DFT results

crystal	symmetry	theory	density [g/cm³]	mean nearest-neighbor separation [Å]	cell length a [Å]	cell parameter along the c axis [Å]	mean distance between the strontium site and the 4 closest atoms [Å]
SrMo2O4	I41/amd, No. 141	DFT (r2SCAN)	6.245	2.165	7.011	7.433	2.377